DFT results

D024 TiPd3 (P63/mmc), Ru substituting for Ti (site 1 of 2), 1 in 12 / MACE-MPA-0 (machine-learned potential) / substitution energy E_sub: 3.22 eV
LaZnSn (No. 194), Hf on the La site (site 1 of 2), 1 in every 12 substituted / r²SCAN / substitution energy E_sub: 2.76 eV
BiGaTeO6 (No. 149), Zn on the Ga site, 1 in every 6 substituted / DFT-LDA (remark: doubtful: it includes the strain energy of another functional's geometry) / substitution energy E_sub: 2.73 eV
In5GaAs4Sb2 (No. 156), Sn on the As site (site 1 of 4), 1 in every 12 substituted / PET-OMat-S (machine-learned potential) / substitution energy E_sub: 0.97 eV
Ni3Ge2 (No. 13), Ga on the Ge site (6-fold site), 1 in every 12 substituted / MS-PBEl (remark: doubtful: it includes the strain energy of another functional's geometry) / substitution energy E_sub: -0.24 eV
Ag2HgSnS2Te2 (No. 42), Cd on the Ag site, 1 in every 8 substituted / MACE-MPA-0+D3(BJ) (machine-learned potential) / substitution energy E_sub: -0.65 eV
wurtzite indium mononitride (No. 186), Bi on the In site, 1 in every 18 substituted / SG4 / substitution energy E_sub: 1.80 eV
hexagonal pentatitanium trisilicide, Ag on the Si site, 1 in every 12 substituted / r²SCAN / substitution energy E_sub: 3.00 eV